Computed values

the gas-phase dissociative ionization e⁻ + MoO2EtCl → MoO2Et⁺ + Cl + 2 e⁻ | PBE0-D3(BJ)//ωB97X-D3(BJ) (remark: not checked against measurements) | thermochemical threshold energy at 0 K 12.51 eV
gas-phase dissociative electron attachment e⁻ + SiCpF3 → SiF3⁻ + Cp | PBE0-D3(BJ)//ωB97X-D3(BJ) (remark: not checked against measurements) | thermochemical threshold energy at 0 K 1.06 eV
gas-phase electron-impact dissociative ionization e + CuFCl → CuF⁺ + Cl + 2e | B2GP-PLYP-D3(BJ)//ωB97X-D3(BJ) (remark: not checked against measurements) | thermochemical threshold energy at 0 K 13.32 eV
the gas-phase dissociative electron attachment e⁻ + ZnCl2(thf) → ZnCl(thf) + Cl⁻, thf: tetrahydrofuran | PBE0-D3(BJ)//ωB97X-D3(BJ) (remark: not checked against measurements) | thermochemical threshold energy at 0 K 1.07 eV
gas-phase ion-pair formation e⁻ + VMe2 → VMe⁺ + CH3⁻ + e⁻ | PBE0-D3(BJ)//ωB97X-D3(BJ) (remark: not checked against measurements; a structure keeps a stray imaginary mode) | thermochemical threshold energy at 0 K 9.25 eV
electron-impact fragmentation of V(O)H2 gas into a rearranged VH2⁺ cation and the atomic anion O⁻ | PBE0-D3(BJ)//ωB97X-D3(BJ) (remark: not checked against measurements) | thermochemical threshold energy at 0 K 11.41 eV
electron-induced heterolytic cleavage GeH2FCl → GeH2F⁺ + Cl⁻ in the gas phase | CCSD(T)//ωB97X-D3(BJ) (remark: not checked against measurements) | thermochemical threshold energy at 0 K 8.92 eV
gas-phase reaction e + SeCl(SH) → Se(SH) + Cl⁺ + 2e | CCSD(T)//ωB97X-D3(BJ) (remark: not checked against measurements) | thermochemical threshold energy at 0 K 15.25 eV
the gas-phase dissociative ionization e⁻ + MnO2 → MnO⁺ + O + 2 e⁻ | PBE0-D3(BJ)//ωB97X-D3(BJ) (remark: not checked against measurements) | thermochemical threshold energy at 0 K 12.48 eV
gas-phase dissociative electron attachment e⁻ + tBu-dad → (CH3)3CNCHCHNC(CH2)(CH3)2⁻ (rearranged) + H, parent molecule: 1,4-di-tert-butyl-1,4-diazabutadiene | B2GP-PLYP-D3(BJ)//ωB97X-D3(BJ) (remark: not checked against measurements) | thermochemical threshold energy at 0 K 2.55 eV
dissociative electron attachment to gas-phase WF3Cl3 yielding F⁻ and WF2Cl3 | r2SCAN-D4//ωB97X-D3(BJ) (remark: not checked against measurements) | thermochemical threshold energy at 0 K 1.18 eV
reaction Si2H5(g) + e⁻ → SiH2⁻(g) + SiH3⁺(g) + e⁻ | r2SCAN-D4//ωB97X-D3(BJ) (remark: not checked against measurements) | thermochemical threshold energy at 0 K 9.61 eV
the gas-phase ion-pair formation e⁻ + Si(O)HMe → SiHMe⁺ + O⁻ + e⁻ | PBE0-D3(BJ)//ωB97X-D3(BJ) (remark: not checked against measurements) | thermochemical threshold energy at 0 K 13.14 eV
gas-phase dissociative ionization e⁻ + InMe(SH) → InMe⁺ + SH + 2 e⁻ | r2SCAN-D4//ωB97X-D3(BJ) (remark: not checked against measurements) | thermochemical threshold energy at 0 K 9.24 eV
gas-phase dissociative electron attachment e⁻ + TiCpH → TiH + Cp⁻ | r2SCAN-D4//ωB97X-D3(BJ) (remark: not checked against measurements) | thermochemical threshold energy at 0 K 2.47 eV
gas-phase electron-impact dissociative ionization e + C2F5COF → CF3CFCFO⁺ + F + 2e, parent molecule: pentafluoropropionyl fluoride | ωB97M-V//ωB97X-D3(BJ) | thermochemical threshold energy at 0 K 14.82 eV